rhombohedral Cd2Hg2ZnS5 (space group R3m), -1.5% biaxial strain in the (0001) plane by HSE06 hybrid DFT → lowest zone-center optical phonon frequency (negative if imaginary) 23.41 cm⁻¹